Simulation summary

When PdAlO2 [R-3m] is calculated with r²SCAN, the r2SCAN resistivity of a square wire of width 8 nm at room temperature is 10.9 uOhm cm.